Formula  Case  Theory  Remark  Result
free-standing rhombohedral (R3) HfO2(111) slab with 2 cation layers  indexed with a = 5.1 Å, b = 5.1 Å, c = 5.1 Å, no adsorbates, positive and negative faces defined by the polarization of the unrelaxed slab  one-shot HSE06 on r2SCAN+rVV10 orbitals and geometries  not checked against measurements; the film left that phase as it relaxed, and what it became depends on the search; the k-mesh can miss a band edge  IP of the P+ surface 7.98 eV; ionization energy (IE) at the face with negative polarization charge 7.98 eV; electron affinity (positive polarization face) 1.66 eV; electron affinity E_vac − E_C on the side with negative bound polarization charge 1.66 eV; theoretical E_gap (counting any surface states) 6.31 eV
slab model of the orthorhombic Pca21 Hf0.5Zr0.5O2 (100) surface (free-standing, 8 cation layers)  polarization along the c axis, alternating Hf/Zr layers, coverage of 2 H2O per 26 Å² on each surface  HSE06 on r2SCAN+rVV10 geometries  this method missed its lab check; sensitive to the arrangement of H; the k-mesh can miss a band edge  ionisation energy I from bulk E_v at the surface with positive bound charge 6.76 eV; bulk-referenced IP on the negative side of the polarization 7.20 eV
isolated slab with 8 metal-atom layers built from bulk P21/c ZrO2 in the (001) orientation  relaxed in-plane lattice parameters, as-cut surface areas, clean surfaces  r2SCAN+rVV10  the same calculation in HSE06 missed its lab check; the k-mesh can miss a band edge  ionisation energy from the bulk band edge (mean of both faces) 7.82 eV